Calculated properties

| compound | space group | method | lowest q = 0 optical phonon frequency ν$_{opt}$ (minus sign if imaginary) [cm-1] |
|---|---|---|---|
| cubic Li$_{2}$PdAl | F$\bar{4}$3m | DFT-PBE | 193.2 |